First-principles data

Ir(CO)₂⁻ formation by electron attachment to gas-phase IrH(CO)₂ with loss of a neutral hydrogen atom; ωB97M-V//ωB97X-D3(BJ) (remark: not checked against measurements); thermochemical threshold energy at 0 K 1.04 eV
the gas-phase dissociative electron attachment e⁻ + ZnCl(OH) → ZnCl + OH⁻; ωB97M-V//ωB97X-D3(BJ) (remark: not checked against measurements); thermochemical threshold energy at 0 K 2.42 eV
the gas-phase dissociative electron attachment e⁻ + Ni(MeCp)(OH) → Ni(MeCp) + OH⁻; ωB97M-V//ωB97X-D3(BJ) (remark: not checked against measurements); thermochemical threshold energy at 0 K 2.32 eV
electron-induced dipolar dissociation of gaseous TiOCl₂ into Cl⁻ and TiOCl⁺; CCSD(T)//ωB97X-D3(BJ) (remark: not checked against measurements; some of this molecule's thresholds have a large triples correction); thermochemical threshold energy at 0 K 9.08 eV
the gas-phase dissociative electron attachment e⁻ + MgCl(SMe) → MgCl⁻ + SMe; r²SCAN-D4//ωB97X-D3(BJ) (remark: not checked against measurements); thermochemical threshold energy at 0 K 1.63 eV
loss of H⁻ from GaH₂I on gas-phase electron attachment to leave neutral GaHI; PBE0-D3(BJ)//ωB97X-D3(BJ) (remark: not checked against measurements); thermochemical threshold energy at 0 K 2.52 eV
gas-phase dissociative ionization e⁻ + TeMe(SH) → Te(SH)⁺ + CH3 + 2 e⁻; B2GP-PLYP-D3(BJ)//ωB97X-D3(BJ) (remark: not checked against measurements; a ground state's spin is unsure); thermochemical threshold energy at 0 K 10.58 eV
gas-phase dissociative ionization e⁻ + ZrCl3(acac) → ZrCl3⁺ + acac + 2 e⁻, acac: acetylacetonato; B2GP-PLYP-D3(BJ)//ωB97X-D3(BJ) (remark: not checked against measurements); thermochemical threshold energy at 0 K 13.20 eV
gas-phase ion-pair formation e⁻ + GaMe(OMe) → GaMe⁺ + OCH3⁻ + e⁻; CCSD(T)//ωB97X-D3(BJ) (remark: not checked against measurements); thermochemical threshold energy at 0 K 8.69 eV
gas-phase dissociative ionization e⁻ + WCl5(NHMe2) → WCl4(NHMe2) + Cl⁺ + 2 e⁻; PBE0-D3(BJ)//ωB97X-D3(BJ) (remark: not checked against measurements); thermochemical threshold energy at 0 K 15.72 eV
gas-phase dissociative electron attachment e⁻ + InBr3(thf) → InBr2(thf)⁻ + Br, thf: tetrahydrofuran; PBE0-D3(BJ)//ωB97X-D3(BJ) (remark: not checked against measurements); thermochemical threshold energy at 0 K 0.58 eV
the gas-phase dissociative ionization e⁻ + SeBr4 → SeBr3 + Br⁺ + 2 e⁻; PBE0-D3(BJ)//ωB97X-D3(BJ) (remark: not checked against measurements); thermochemical threshold energy at 0 K 13.01 eV
AsS⁻ formation by electron attachment to gas-phase AsS₂ with loss of a neutral sulfur atom; r²SCAN-D4//ωB97X-D3(BJ) (remark: not checked against measurements); thermochemical threshold energy at 0 K 1.17 eV
the gas-phase dissociative ionization e⁻ + GaF2I → GaF2 + I⁺ + 2 e⁻; CCSD(T)//ωB97X-D3(BJ) (remark: not checked against measurements); thermochemical threshold energy at 0 K 13.20 eV
gas-phase dissociative ionization e⁻ + SnF4(NMe3) → SnF3(NMe3) + F⁺ + 2 e⁻; ωB97M-V//ωB97X-D3(BJ) (remark: not checked against measurements); thermochemical threshold energy at 0 K 22.22 eV
MgF⁻ formation by electron attachment to gas-phase MgFCl with loss of a neutral chlorine atom; ωB97M-V//ωB97X-D3(BJ) (remark: not checked against measurements); thermochemical threshold energy at 0 K 3.38 eV
OH⁻ + Pt DEA channel of gaseous Pt(OH); r²SCAN-D4//ωB97X-D3(BJ) (remark: not checked against measurements; a ground state's spin is unsure); thermochemical threshold energy at 0 K 1.70 eV
electron-induced ion-pair dissociation of gaseous Rh(SiH₃)(CO)₃ into CO⁺ and Rh(SiH₃)(CO)₂⁻; ωB97M-V//ωB97X-D3(BJ) (remark: not checked against measurements); thermochemical threshold energy at 0 K 13.97 eV
the gas-phase dissociative electron attachment e⁻ + AcOtBu → tBu + OAc⁻, parent molecule: tert-butyl acetate; B2GP-PLYP-D3(BJ)//ωB97X-D3(BJ) (remark: not checked against measurements); thermochemical threshold energy at 0 K 0.48 eV
ion-pair dissociation of gaseous NiCl into Ni⁺ and Cl⁻ by electron impact; r²SCAN-D4//ωB97X-D3(BJ) (remark: not checked against measurements; the double hybrid and the other functionals disagree); thermochemical threshold energy at 0 K 8.51 eV
gas-phase electron-impact dissociative ionization WF + e⁻ → W⁺ + F + 2e⁻; ωB97M-V//ωB97X-D3(BJ) (remark: not checked against measurements; includes a large, rough spin-orbit shift); thermochemical threshold energy at 0 K 13.03 eV
gas-phase dissociative ionization e⁻ + GaH2(OMe) → GaH(OMe)⁺ + H + 2 e⁻; PBE0-D3(BJ)//ωB97X-D3(BJ) (remark: not checked against measurements); thermochemical threshold energy at 0 K 10.34 eV
loss of F⁻ from MoHF₅ on gas-phase electron attachment to leave neutral MoHF₄; PBE0-D3(BJ)//ωB97X-D3(BJ) (remark: not checked against measurements); thermochemical threshold energy at 0 K 0.12 eV
electron-induced dipolar dissociation of gaseous GeFBr₂ into F⁻ and GeBr₂⁺; r²SCAN-D4//ωB97X-D3(BJ) (remark: not checked against measurements); thermochemical threshold energy at 0 K 9.65 eV
the gas-phase dissociative ionization e⁻ + Ir(Me-amd)(C2H4)2 → Ir(Me-amd)(C2H4)⁺ + C2H4 + 2 e⁻, Me-amd: N,N'-dimethylacetamidinato; B2GP-PLYP-D3(BJ)//ωB97X-D3(BJ) (remark: not checked against measurements); thermochemical threshold energy at 0 K 8.53 eV
gas-phase electron–POBr collision process yielding the PBr⁺ fragment ion, a neutral O atom and 2 free electrons; CCSD(T)//ωB97X-D3(BJ) (remark: not checked against measurements); thermochemical threshold energy at 0 K 15.37 eV
gas-phase dissociative electron attachment e⁻ + WOCl4(NHMe2) → WOCl3(NHMe2) + Cl⁻; PBE0-D3(BJ)//ωB97X-D3(BJ) (remark: not checked against measurements); thermochemical threshold energy at 0 K -1.18 eV
gas-phase dissociative ionization e⁻ + NMe2 → MeN=CH2 + H⁺ + 2 e⁻, parent molecule: dimethylaminyl radical; ωB97M-V//ωB97X-D3(BJ) (remark: not checked against measurements); thermochemical threshold energy at 0 K 14.91 eV
the gas-phase dissociative electron attachment e⁻ + SiMe2(OtBu) → SiMe2 + OtBu⁻; B2GP-PLYP-D3(BJ)//ωB97X-D3(BJ) (remark: not checked against measurements); thermochemical threshold energy at 0 K 2.08 eV
gas-phase electron–WO₂H₂ collision process yielding the WO₂H⁺ fragment ion, a neutral H atom and 2 free electrons; PBE0-D3(BJ)//ωB97X-D3(BJ) (remark: not checked against measurements); thermochemical threshold energy at 0 K 12.36 eV
reaction FSO₃H(g) + e⁻ → HOSFO⁻(g, weakly bound fragment complex) + O(g), parent molecule: fluorosulfonic acid; B2GP-PLYP-D3(BJ)//ωB97X-D3(BJ) (remark: not checked against measurements); thermochemical threshold energy at 0 K 1.97 eV
loss of H⁻ from CH₂FCH₂ on gas-phase electron attachment to leave neutral CH₂FCH, parent molecule: 2-fluoroethyl radical; B2GP-PLYP-D3(BJ)//ωB97X-D3(BJ) (remark: not checked against measurements; a ground state's spin is unsure); thermochemical threshold energy at 0 K 4.08 eV